Formula & Symmetry & Case & Method & Remark & Result \\
\hline
adsorbate-free Ru (0001) facet & - & Al atom (in C2H6Al; bonded to 2 C, and to 3 Ru of the surface) of the adsorbed product of the step AlMe3 → AlMe2* + Me*, θ = 0.99 nm⁻² & r²SCAN ΔSCF on r²SCAN+rVV10 geometries & its lab check passed, but had no case like this; its calibration, in a metal, may not carry over; the product may have lower forms & BE(Al 2p3/2) relative to the Fermi edge with single-line experimental calibration 72.48 eV \\
tetragonal (P42/nmc) HfO2 with Sr on 3.12% of the cation sites and compensating vacancies on 1.56% of the O sites & - & clamped to the polar phase's (001) plane at -3% biaxial strain, in its own lowest orientation, one quasi-random Hf31SrO63 cell & r²SCAN+rVV10 & the tetragonal cell is distorted, and is tetragonal only on average & mean Sr charge state from Bader partitioning, positive for electron loss 1.59 e; mean Hf charge state from Bader partitioning, positive for electron loss 2.72 e; mean O charge state from Bader partitioning, positive for electron loss -1.36 e \\
amorphous Si3N4 with 4.3 NH2 and 4.3 NH per nm² & - & reaction [C5H7O2]* + HfCp2Cl2 → Cl* + [C5H7O2]Hf(C5H5)2Cl (HfCp2Cl2 = dichlorobis(cyclopentadienyl)hafnium) at a full inhibitor layer of acetylacetone (enol) (bound by Hacac + NH2* → C5H7O2* + NH3; 3.4 per nm²), less one molecule per cell,, 1.16 nm² cell & HSE06-D3(BJ)//r²SCAN+rVV10 & not checked against measurements; its edge-sharing tetrahedra may be unusually reactive; one patch of a glass that a learned potential made; the slab has a lower form & reaction energy between isolated reactants and isolated products 1.01 eV \\
gaseous PbOF⁺ & - & singlet, cation of: fluorooxolead & r²SCAN-D4//ωB97X-D3(BJ) & a ground state's spin is unsure & E$_{el}$(S = 1) − E$_{el}$(S = 0) 0.08 eV \\
bare amorphous InGaZnO4 & - & B atom (in BCl2; bonded to 2 Cl, and to O of the surface) of reacted BCl3 (split into BCl2 (on O and Zn) and Cl (on Ga)), coverage 0.86 per nm² & PBEsol ΔSCF on r²SCAN+rVV10 geometries & its lab check passed, but had no case like this; one small patch, and a learned potential made the glass; other products may be lower & E$_B$(B 1s) (adsorbate-free surface E$_{vac}$ = 0, calibrated to one experimental line) 198.81 eV \\
bare (110) face of molybdenum & - & reaction MoO2Cl2 → MoOCl* + O* + Cl* (in which further bonds part too), A = 1.12 nm², P = 10 Pa & transition-state theory on r²SCAN+rVV10 & this method missed its lab check on sticking probabilities; a higher saddle may lie on the way; a lower path may exist; a structure isn't fully relaxed; other bonds change too; the adsorbed molecule has a nearly broken bond; with estimated vibrations & log10 of the net rate per site in s⁻¹ at 150 °C, for this reaction in the absence of competing ones 4.3; log10 of the net rate per site in s⁻¹ at 250 °C, for this reaction in the absence of competing ones 4.2; log10 of the net rate per site in s⁻¹ at 350 °C, for this reaction in the absence of competing ones 4.2; log10 of the net rate per site in s⁻¹ at 450 °C, for this reaction in the absence of competing ones 4.1 \\
Al(C$_2$H$_5$)Cl* → AlCl* + C$_2$H$_5$* on Al-terminated θ-CuAl$_2$(001) & - & - & rev-vdW-DF2 & this method missed its lab check & reaction barrier measured from the adsorbed reactant 0.57 eV \\
Mo-doped ZnO (P63mc, 2.78% of Zn sites substituted, 1.2×10²¹ cm⁻³) & - & ordered neutral dopants, r2SCAN lattice parameters of the pristine host, site symmetry 3m, spin-orbit coupling neglected & TASK on r²SCAN geometries & not checked against measurements; dopant states pin the Fermi level, so the carrier count is an estimate & mean energy of the second-lowest majority-spin Mo d level in the conduction band (above the valence band edge) 3.72 eV; bottom of the second-lowest majority-spin Mo d level in the conduction band (above the valence band edge) 3.53 eV; top of the second-lowest majority-spin Mo d level in the conduction band (above the valence band edge) 4.04 eV; filling of the second-lowest majority-spin Mo d level in the conduction band 0.0 %; share on Mo of the second-lowest majority-spin Mo d level in the conduction band 58 % \\
Co + Ni system (two neutral atoms in free space) & - & lowest-energy electronic solution found, classical scattering integral over the repulsive part of the pair potential, energy as E$_{CM}$ & scalar-relativistic r²SCAN & not checked against measurements & diffusion cross-section Q⁽¹⁾ at E = 100 eV 3.14 Å²; diffusion cross-section Q⁽¹⁾ at E = 300 eV 1.97 Å²; diffusion cross-section Q⁽¹⁾ at E = 1000 eV 1.06 Å²; diffusion cross-section Q⁽¹⁾ at E = 3000 eV 0.565 Å² \\
orthorhombic PdSi & - & r2SCAN-optimized geometry with lattice parameters b < a < c & HSE06 + Boltzmann transport with a constant mean free path & the same calculation in r2SCAN missed its lab check & normal Hall coefficient at 295 K (low field along a, negative for n-type conduction) 0.443 ×10⁻¹⁰ m³/C; ordinary low-field Hall coefficient R$_H$ for B ∥ b at 295 K (negative for electrons) -3.80 ×10⁻¹⁰ m³/C; 295 K low-field ordinary Hall coefficient (B along c, electrons negative, holes positive) 0.190 ×10⁻¹⁰ m³/C; orientation-averaged normal Hall coefficient at 295 K (low field, negative for n-type conduction) -1.06 ×10⁻¹⁰ m³/C \\
formation of the GeF$_2$(NH$_2$)⁺/F⁻ ion pair in electron collisions with free GeF$_3$(NH$_2$) molecules & - & - & CCSD(T)//ωB97X-D3(BJ) & not checked against measurements & E$_{th}$ (thermochemical, 0 K) 10.57 eV \\
unsupported (001) nanosheet comprising 3 cationic layers of m-Hf$_{0.5}$Zr$_{0.5}$O$_2$ (P21/c) & - & Hf and Zr alternating from plane to plane, clean and uncapped & r²SCAN+rVV10 & this method missed its lab check; it may have no barrier to the lower form; only metastable & relative change in interlayer spacing from the bulk value for cation layers 1 and 2 (layer 1 at the face with the higher vacuum level) 1.8 %; relative change in interlayer spacing from the bulk value for cation layers 2 and 3 (layer 1 at the face with the higher vacuum level) 0.9 % \\
gas-phase dissociation SiF2(NHMe) → SiF(NHMe) + F & - & - & ωB97M-V//ωB97X-D3(BJ) & not checked against measurements & bond dissociation energy (BDE) at 0 K 4.32 eV \\
gaseous W(CO)4(PF3) & - & name: tetracarbonyl(trifluorophosphine)tungsten & binary-encounter-Bethe (BEB) theory on Hartree-Fock orbitals with an ωB97M-V threshold & not checked against measurements; its ionization threshold is unsure; Hartree-Fock's electronic state may differ from DFT's & electron-impact TICS at 70 eV 19.5 Å²; electron-impact TICS at 100 eV 20.1 Å²; electron-impact TICS at 200 eV 17.3 Å²; electron-impact TICS at 500 eV 10.9 Å²; electron-impact TICS at 1000 eV 6.84 Å² \\
cubic BAs & F$\bar{4}$3m & CTB on (111), rotation-type twin, free-carrier density 10×10²⁰ e⁻/cm³ & PBEsol on r²SCAN geometries & not checked against measurements & planar fault energy 16.9 mJ/m² \\
zinc-blende InAs & F-43m & Cr on In's site & r²SCAN+rVV10 with HSE06 band edges & this method missed its lab check & most positive thermodynamically stable charge state 1 e; lowest thermodynamically stable charge state 0.00 e \\